Relaxed structures from a DFT study of Zr on B's site in free-standing monolayer h-BN

They can include metastable forms and reference structures, such as a clean host or a free molecule. Learned potentials proposed many of the starting structures, and made any amorphous part.

A slab (B80N81Zr, net moment 1 μB), relaxed in rev-vdW-DF2:
162
Lattice="22.5838 0 0 -11.2919 19.5581 0 0 0 16" pbc="T T F"
N -1.255 12.315 6.84
N 1.255 12.315 6.84
B 0 13.039 6.836
N 0 14.489 6.84
N -5.019 10.141 6.909
N -2.51 10.141 6.891
N 0 10.141 6.887
N 2.51 10.141 6.891
N 5.019 10.141 6.909
N 7.529 10.141 6.943
N 15.055 10.141 6.943
B -6.274 10.865 6.92
B -3.765 10.865 6.884
B -1.255 10.866 6.869
B 1.255 10.866 6.869
B 3.765 10.865 6.884
B 6.274 10.865 6.92
N -6.273 12.313 6.919
N -3.765 12.315 6.864
N 3.765 12.315 6.864
N 6.273 12.313 6.919
B -5.019 13.039 6.897
B -2.51 13.039 6.85
B 2.51 13.039 6.85
B 5.019 13.039 6.897
N -5.019 14.488 6.921
N -2.51 14.489 6.859
N 2.51 14.489 6.859
N 5.019 14.488 6.921
B -3.764 15.213 6.903
B -1.255 15.214 6.858
B 1.255 15.214 6.858
B 3.764 15.213 6.904
N -3.764 16.662 6.942
N -1.255 16.663 6.886
N 1.255 16.663 6.886
N 3.764 16.662 6.942
B -2.509 17.387 6.931
B 0 17.387 6.903
B 2.509 17.387 6.932
N 0 18.836 6.944
B 7.532 0.002 7.048
B 10.038 0.002 6.976
B 12.546 0.002 6.976
B 15.052 0.002 7.048
N 10.037 1.45 7.01
N 12.547 1.45 7.01
B 11.292 2.174 7.015
N 11.292 3.623 7.027
B 10.037 4.347 7.033
B 12.547 4.347 7.033
N 7.528 5.795 7.045
N 10.037 5.796 7.019
N 12.547 5.796 7.019
N 15.056 5.795 7.045
B 6.273 6.519 7.038
B 8.782 6.52 7.014
B 11.292 6.52 7.006
B 13.801 6.52 7.014
B 16.311 6.518 7.037
N -3.765 7.969 6.984
N -1.255 7.969 6.99
N 1.255 7.969 6.99
N 3.765 7.969 6.984
N 6.273 7.967 6.982
N 8.783 7.968 6.984
N 11.292 7.968 6.986
N 13.801 7.968 6.984
N 16.31 7.967 6.981
B -5.02 8.693 6.955
B -2.51 8.693 6.952
B 0 8.693 6.954
B 2.51 8.693 6.952
B 5.02 8.693 6.956
B 7.528 8.692 6.967
B 10.037 8.693 6.979
B 12.546 8.693 6.979
B 15.056 8.692 6.966
N 10.038 10.142 6.977
N 12.546 10.142 6.977
B 8.784 10.867 6.969
B 11.292 10.866 6.998
B 13.8 10.867 6.969
N 8.784 12.316 7.001
N 13.799 12.316 7.001
B -7.527 13.036 6.98
B 7.527 13.036 6.98
N -7.525 14.482 7.034
N 7.525 14.482 7.035
B -6.272 15.21 7.008
B 6.272 15.21 7.008
B -5.016 17.386 7.033
B 5.016 17.386 7.033
N -2.508 18.836 6.976
N 2.508 18.836 6.977
N 7.526 1.451 7.087
N 15.058 1.451 7.087
B 8.781 2.174 7.05
B 13.802 2.174 7.05
N 8.782 3.623 7.056
N 13.802 3.623 7.056
N 16.31 3.623 7.15
B 7.527 4.347 7.082
B 15.056 4.347 7.082
N -2.513 5.802 7.132
N 2.513 5.802 7.132
N 5.018 5.794 7.091
N 17.565 5.794 7.09
B -3.767 6.523 7.066
B -1.256 6.524 7.094
B 1.256 6.524 7.094
B 3.767 6.523 7.067
N 11.292 12.315 7.053
B 10.039 13.04 7.079
B 12.545 13.04 7.079
N -6.269 16.659 7.08
N 6.269 16.659 7.08
N -5.012 18.835 7.088
N 5.012 18.835 7.088
B 5.035 0.001 7.235
B 17.549 0.001 7.235
B 6.272 2.175 7.171
B 16.312 2.175 7.17
N 6.273 3.623 7.15
B 5.018 4.345 7.178
B 17.565 4.345 7.177
N 0 5.802 7.164
N 10.039 14.487 7.198
N 12.545 14.487 7.198
B -8.775 15.197 7.176
B 8.775 15.197 7.177
N 5.018 1.45 7.281
N 17.565 1.45 7.281
N 3.765 3.622 7.299
N 18.818 3.622 7.298
B -2.518 4.362 7.276
B 0 4.365 7.342
B 2.518 4.362 7.277
B 11.292 15.212 7.327
N -8.763 16.634 7.325
N 8.763 16.634 7.325
B -7.514 17.377 7.259
B 7.514 17.377 7.259
B 3.763 2.172 7.414
B 18.821 2.172 7.413
N -1.268 3.654 7.419
N 1.268 3.654 7.419
N -7.496 18.829 7.358
N 7.496 18.829 7.357
N 11.292 16.65 7.601
N 2.514 1.449 7.67
N 20.069 1.449 7.669
B -1.27 2.242 7.737
B 1.27 2.242 7.737
B -9.985 17.332 7.661
B 9.985 17.332 7.661
B -8.716 19.533 7.696
B 8.716 19.533 7.696
N 0 1.665 8.109
N -9.851 18.715 8.05
N 9.851 18.715 8.05
Zr 11.292 19.529 9.164

A slab (B80N81Zr, charge -1, net moment 2 μB), relaxed in rev-vdW-DF2:
162
Lattice="22.5838 0 0 -11.2919 19.5581 0 0 0 16" pbc="T T F"
B 0 8.692 6.842
B 2.509 8.692 6.846
N -2.51 10.142 6.815
N 0 10.142 6.801
N 2.51 10.142 6.81
N 5.019 10.142 6.842
B -3.764 10.866 6.827
B -1.255 10.866 6.798
B 1.255 10.866 6.795
B 3.765 10.866 6.82
N -3.764 12.315 6.823
N -1.255 12.315 6.786
N 1.255 12.315 6.783
N 3.765 12.315 6.816
B -2.51 13.04 6.805
B 0 13.039 6.783
B 2.51 13.04 6.801
N -2.51 14.488 6.815
N 0 14.488 6.787
N 2.51 14.488 6.81
B -1.255 15.213 6.805
B 1.255 15.213 6.803
N -1.255 16.661 6.822
N 1.255 16.661 6.82
B 0 17.385 6.828
N 0 18.834 6.848
B 10.036 -0.001 6.872
B 12.548 -0.001 6.872
N 10.036 1.448 6.888
N 12.548 1.448 6.889
B 8.778 2.171 6.926
B 11.292 2.172 6.888
B 13.806 2.171 6.927
N 8.781 3.621 6.925
N 11.292 3.621 6.894
N 13.803 3.621 6.927
B 10.036 4.344 6.903
B 12.548 4.344 6.905
N 7.527 5.794 6.922
N 10.037 5.794 6.899
N 12.547 5.794 6.901
N 15.057 5.794 6.928
B -3.764 6.52 6.942
B 3.764 6.52 6.937
B 6.27 6.516 6.919
B 8.781 6.518 6.903
B 11.292 6.519 6.899
B 13.803 6.518 6.908
B 16.314 6.516 6.926
N -3.765 7.969 6.878
N -1.255 7.969 6.868
N 1.255 7.969 6.866
N 3.765 7.969 6.871
N 6.273 7.967 6.883
N 8.782 7.968 6.896
N 11.292 7.968 6.904
N 13.801 7.968 6.901
N 16.311 7.967 6.89
B -5.018 8.692 6.871
B -2.509 8.692 6.851
B 5.018 8.692 6.863
B 7.527 8.693 6.887
B 10.037 8.694 6.909
B 12.547 8.694 6.912
B 15.056 8.693 6.894
N -5.019 10.142 6.85
N 7.529 10.142 6.89
N 10.038 10.142 6.934
N 12.546 10.142 6.937
N 15.055 10.142 6.897
B -6.274 10.867 6.878
B 6.274 10.867 6.87
B 8.784 10.869 6.932
B 13.8 10.869 6.937
N -6.273 12.314 6.893
N 6.273 12.314 6.886
B -5.02 13.04 6.867
B 5.02 13.04 6.86
N -5.019 14.487 6.891
N 5.019 14.487 6.885
B -3.766 15.213 6.863
B 3.766 15.213 6.858
N -3.764 16.661 6.89
N 3.764 16.661 6.886
B -2.511 17.385 6.864
B 2.511 17.385 6.862
N -2.51 18.834 6.887
N 2.51 18.834 6.886
B 7.525 -0.001 6.955
B 15.059 -0.001 6.955
N 7.524 1.448 6.972
N 15.059 1.448 6.973
N 6.271 3.621 7.02
N 16.312 3.621 7.024
B 5.012 4.34 7.044
B 7.523 4.343 6.953
B 15.06 4.343 6.958
B 17.572 4.34 7.049
N -2.512 5.801 6.991
N 0 5.801 7.006
N 2.512 5.801 6.987
N 5.017 5.793 6.96
N 17.567 5.793 6.966
B -1.255 6.519 6.952
B 1.254 6.519 6.95
B 11.292 10.87 6.967
N 8.784 12.316 6.978
N 11.292 12.315 7.036
N 13.8 12.316 6.983
B -7.528 13.04 6.962
B 7.528 13.04 6.956
N -7.525 14.483 7.017
N 7.525 14.483 7.012
B -6.274 15.213 6.981
B 6.274 15.213 6.975
N -6.27 16.658 7.041
N 6.27 16.658 7.037
B -5.02 17.385 6.979
B 5.021 17.385 6.976
N -5.016 18.833 7.013
N 5.016 18.833 7.012
B 6.264 2.17 7.052
B 16.32 2.17 7.054
B -2.512 4.354 7.13
B 2.512 4.354 7.127
B 10.039 13.046 7.063
B 12.545 13.046 7.066
N 5.016 1.449 7.171
N 17.567 1.449 7.172
N 3.763 3.621 7.158
N 18.821 3.621 7.162
B 0 4.354 7.175
N 10.038 14.488 7.18
N 12.545 14.488 7.182
B -8.778 15.207 7.157
B 8.778 15.207 7.153
B -7.522 17.381 7.212
B 7.522 17.381 7.209
B -6.271 19.556 7.153
B 6.271 19.556 7.152
B 3.751 2.166 7.292
B 18.833 2.166 7.294
N -1.265 3.648 7.253
N 1.265 3.648 7.252
B 11.292 15.223 7.309
N -8.767 16.639 7.286
N 8.767 16.639 7.283
N -7.506 18.829 7.287
N 7.506 18.829 7.286
N 2.513 1.453 7.544
N 20.071 1.453 7.545
B -1.254 2.224 7.584
B 1.254 2.224 7.583
N 11.292 16.652 7.566
B -9.994 17.359 7.618
B 9.994 17.359 7.617
B -8.751 19.532 7.609
B 8.751 19.532 7.608
N 0 1.64 7.93
N -9.881 18.736 7.977
N 9.881 18.736 7.976
Zr 0 0.033 9.217
